Ta2Nb2Ru (I4/mmm) by PBEsol (remark: doubtful: it relaxed to a cell whose proportions differ from the given one's by over 8%) => average volume per atom 16.6 Å3/atom
Nb2CrMn (Fm-3m), -1% uniaxial strain along [001] by PBEsol => lowest zone-center optical phonon frequency (negative if imaginary) 236.2 cm-1
W<sub>3</sub>SiGe<sub>5</sub> (C2, monoclinic), [001]–[010] shear strain: +5.4% by PBEsol => E<sub>strain</sub> 13.94 meV atom⁻¹, tangential stress 5.663 GPa
Ca6PtO8 (Fm-3m) by r²SCAN => m<sub>e</sub>* 0.77 mₑ
In2MnZnF6 (Fm-3m) by PBEsol => formation energy per atom -1.98 eV/atom
Zn<sub>2</sub>HgCdSe<sub>4</sub> (P3m1, trigonal), pressure: 6 GPa by HSE06 => lowest zone-center optical phonon frequency (negative if imaginary) 13.00 cm-1
VMg<sub>2</sub>O<sub>4</sub> (C2/m, monoclinic) by PBEsol => formation energy per atom -2.49 eV/atom
Rb2MoI4Br2 (I4/mmm) by MACE-MPA-0 (machine-learned potential) (remark: doubtful: it relaxed to a cell whose proportions differ from the given one's by over 8%) => formation energy per atom -1.05 eV/atom
In<sub>2</sub>AuCuTe<sub>4</sub> (I-4, tetragonal) by SevenNet-0 (machine-learned potential) => average volume per atom 32.9 Å3/atom
SnAg<sub>3</sub>NaSe<sub>4</sub> (P-43m, cubic) by LDA => formation energy per atom -0.11 eV/atom
Hg<sub>2</sub>CdMg<sub>2</sub>Te<sub>5</sub> (R3m, rhombohedral) by LDA => formation energy per atom -0.46 eV/atom
ZnNa<sub>4</sub>As<sub>2</sub> (R-3m, rhombohedral) by PBEsol+U => average volume per atom 26.5 Å3/atom